Calculated properties

According to LDA, Cr2IrAu5 (space group I4/mmm) (remark: doubtful: it includes the strain energy of another functional's geometry) has a mixing enthalpy with respect to Pm-3m CrIr3 and Pm-3m CrAu3 of 100.2 meV/atom.